KHf8Os6Au4 (space group P4/mmm), (001) surface; r2SCAN; electron work function: 0.91 eV
ZrF (space group R-3m); r2SCAN+rVV10; energy barrier for interlayer sliding: 7.69 meV Å⁻²
Na3VS4 (space group P-421c); r2SCAN; formation energy from the elements: -1.23 eV per atom
K3ScBr6 (space group P21/c); HSE06; average volume per atom: 35.3 Å³/atom
Pb3V2O8Cl2 (space group P2/c); HSE06; calculated bandgap energy: 1.89 eV
ZnTe with 10% CdTe, doped with 10^17.9 cm⁻³ P, grown at 950 °C with anion share 0.4 and 10^−1 bar of hydrogen, annealed at 400 °C; VASP (PBEsol); log10 of the free hole concentration p in cm⁻³: 18.58; acceptor binding energy: 0.0452 eV; log₁₀(compensating charge density/cm⁻³): 13.68; dopant chemical potential relative to saturation: -0.871 eV
CaGeN2 (space group I-42d), ion: Cu, by: interstitial, directions: 1; r2SCAN (on a learned potential's structures, which DFT didn't relax again where its forces were small, with any size correction from that potential's own relaxations); migration energy of interstitial copper: 0.45 eV
CuScO2 doped to 10^20.3 cm⁻³ with magnesium and prepared at a growth temperature of 650 °C, a copper share of 1 and an anion share of 0; VASP (PBEsol with hybrid band edges); log10 of the free hole concentration p in cm⁻³: 19.38; log10 of the solid solubility limit in atoms/cm³: 19.03; dopant chemical potential relative to saturation: 0.424 eV
SiC: 4H-SiC with 3 C and 1 O added, and 2 Si removed, structure b55e96; our DFT code (PBEsol); E_rel (start = 0): -1.12 eV
MoTeO6 (space group R-3), gap: HSE06, wavelength: 589, thickness: 500; r2SCAN+U; calculated Kane energy at the minimum direct band gap: 0.13 eV
Rh3Ru on Ru/Pt(111); VASP (RPBE); mean d-band energy: -1.82 eV; lowest second-layer exchange energy: 0.18 eV; OH adsorption energy relative to the scaling line: -0.18 eV; oxygen reduction overvoltage: 1.57 V
Hf2SiAs3 (space group P-4m2); PBEsol; net magnetization: 0.00 μ_B/atom